DFT results

crystal; space group; case; functional; remark; result
orthorhombic Li2Lu3NaRh3Sb3; Imm2; -; HSE06 hybrid DFT; doubtful: it includes the strain energy of another functional's geometry; energy of mixing from LiLuRhSb and NaLuRhSb in the F-43m structure 5.333 meV/atom
tetragonal Cd2HgSSe2; I-4m2; -; HSE06 hybrid DFT; -; volume 28.0 Å³ per atom
tetragonal BaGa; I4/mmm; neutral C_i, 64-atom cell, Ba-rich growth conditions; r²SCAN+SOC; doubtful: it includes the strain energy of another functional's geometry; defect formation energy 1.26 eV
monoclinic FeS4V2; C2/m; -; sX-LDA; -; net moment 0.57 μB per atom
LaY5Sb6; C2/m; (010) surface, 19.6 Å film; PET-MAD-S 1.6 (machine-learned potential); -; surface energy 1.14 J/m²
CoPdNi2; P3m1; -; PBEsol+DMFT; -; "largest lasting moment of a d shell in the paramagnet 1.365 μB; largest instantaneous moment of a d shell 1.808 μB; mass enhancement of the quasiparticles 2.911"
triclinic As4Ba4MnN2Ni3; P1; -; r2SCAN meta-GGA; doubtful; mean distance from Mn to its nearest neighbour 1.781 Å
(11-20)-oriented trigonal CHfNTa surface; P3m1; 7.7 Å thick film; EV93; -; theoretical band gap 0.00 eV